Computed values

Within r2SCAN, Si substituting for Al at the Σ11 (113)[1-10] symmetric tilt grain boundary in L12 Al3Sc (one solute atom per 1.11 nm²) (remark: not checked against measurements) is found to have a solute segregation energy to the energetically preferred site from a substitutional site in bulk Al3Sc (negative if bound) of -0.31 eV.